According to r2SCAN, PdGe64(02-21) surface (space group R-3m) has a work function of 4.89 eV. According to r²SCAN+rVV10, NiPtAl2(331) surface (space group Fm-3m) (spin-unpolarized) has a work function of 4.71 eV. According to RPBE, RuZn3(0001) surface (space group P63/mmc) has an adsorption energy of S by RPBE of -0.94 eV. According to HSE06, GdBi7In8S24 (space group Cm) has a calculated band gap of 2.01 eV. According to HSE06, SrYMgTaO6 (space group P21) has a calculated least direct gap of 6.06 eV. At the HSE06 level, Ba4SiTeSe (space group I212121) shows a calculated band gap of 0.93 eV. According to r2SCAN, Cs2Zn2ZrSe4S (space group C2/m) has a bulk modulus of 28 GPa. According to r2SCAN, Nowotny–Juza LiMgAs has a density of 3.01 g/cm³, an energy above competing phases of -88 meV/atom and a cohesive energy of 2.95 eV/atom. According to r²SCAN+rVV10, the (011) surface of Bi3B4Br5 (space group P1) (remark: perhaps lowered by a distortion) has a surface energy of 0.22 J/m2. At the HSEsol level, BiCu16Hg7InSi7Te32 (space group P-42m) shows a volume of 27.9 Å³/atom. At the r2SCAN level, BeAl2C2 (space group P-4m2) shows a formation energy of -0.11 eV/atom. According to r2SCAN, TiFeCo (space group Imma) has a largest atomic moment of 2.56 μB, a magnetisation of 0.81 T and a size of the spin polarisation at Fermi level of 40 %.